{"formula": "tetragonal lithium indate", "case": "-1.2% biaxial strain in the (001) plane", "xc": "GGA-PBEsol", "minimum optical phonon frequency ω_min at the Γ point (imaginary modes negative) [1/cm]": 119.0}